Simulation summary

NiCuAl2 (P4/mmm) (+3% uniaxial strain along [001]) was studied in PBEsol (remark: doubtful), where its energy relative to the unstrained cell equals 2.176 meV/atom.